Crystal, Space group, System, Functional, Remark, Result
ZnAu4Hf, "C2/m, #12", "(001) surface plane, top layer half a layer of Zn, then Au", r2SCAN meta-GGA, -, mean tensile surface stress (τ11 + τ22)/2 0.9 N/m
Ca2Se3O8, "P-1, #2", "Mg(Ca) center, site 2i at 0.21 0.34 0.04, in the growth that favours it most", r²SCAN with HSE06 band edges, further charges may be stable, formation energy in the 0 charge state with the Fermi level at the valence band maximum 0.49 eV
Cr0.25Ni0.75B, "Cmcm, #63", statistically disordered mixed crystal, r2SCAN meta-GGA, -, atomic volume 8.1 Å³/atom
InP, F-43m, "Cl migration by the interstitial mechanism, zinc-blende, charge +1", HSE06 hybrid DFT, -, migration barrier in all three dimensions 1.27 eV
Ta3S5, "P1, #1", "(10-1) surface plane, top layer 5 S, then 5 Ta, 5 S and Ta and, on the other side, top layer Ta, then 5 S", r2SCAN meta-GGA, -, averaged surface energy E_surf 0.62 J/m²; directionally averaged mean tensile surface stress f 0.0 N/m
ZrZn, Pm-3m, "(100) surface, ending in Zr over Zn", r2SCAN meta-GGA, -, workfunction 4.03 eV
Ag3Mg4, "I4/mmm, #139", "(101) surface plane, top layer Ag, then Mg", r2SCAN meta-GGA, -, workfunction 3.67 eV
CaZr2TeO8, Cmmm, Li on Ca's site, HSE06 hybrid DFT, -, trap level Et − Ev (+1/−1) 0.83 eV; trap depth Ec − Et (+1/−1) 3.11 eV
La2SnBr8, C2/m, -, r²SCAN+rVV10, -, energy above the hull (EAH) 45 meV/atom; atomization energy per atom 4.02 eV/atom; density 4.82 g/cc; spin-orbit-corrected formation energy per atom -1.849 eV/atom
Cd0.375Zn0.625GeP2, "I-42d, #122", statistically disordered mixed crystal, HSE06 hybrid DFT, -, calculated band-gap energy (incl. SOC) 1.92 eV; calculated minimum direct energy gap 2.01 eV; calculated Eg bowing factor 0.14 eV
Mg2HgCdS4, I-42m, Hg vacancy, HSE06 hybrid DFT, further charges may be stable, trap level Et − Ev (+4/+2) 0.20 eV; trap depth Ec − Et (+4/+2) 2.39 eV; trap level Et − Ev (+2/0) 0.89 eV; trap depth Ec − Et (+2/0) 1.69 eV; trap level Et − Ev (0/−2) 1.23 eV; trap depth Ec − Et (0/−2) 1.35 eV
Sr2MgSb2, Cmc21, interstitial Mg, HSE06 hybrid DFT, further charges may be stable, trap level Et − Ev (+2/+1) 1.28 eV; trap depth Ec − Et (+2/+1) 0.08 eV; trap level Et − Ev (+1/0) 1.34 eV; trap depth Ec − Et (+1/0) 0.02 eV
rutile TiO2, -, F(O)-Mg(Ti) pair, HSE06 hybrid DFT, sensitive to the host's soft mode; the host may rearrange around F_O–Mg_Ti(+1); shallow levels aren't counted, max. stable charge state 1 e
alpha-NbO2, -, "(110) surface plane, top layer O, then O and Nb, from the bulk band edges", HSE06 hybrid DFT, -, ionization energy 5.67 eV
Ca3Pt7Al2, R-3m, "(0001) surface, ending in half a plane of Pt over Ca", r2SCAN meta-GGA, -, γ_surf 1.32 J/m²
ordered Ga0.5Al0.5Sb, "R3m, #160", Sb(Ga) center, r²SCAN+rVV10 with HSE06 band edges, further charges may be stable, number of unpaired electrons in the +2 charge state 0.00; number of unpaired electrons in the +1 charge state 1; number of unpaired electrons in the 0 charge state 0.00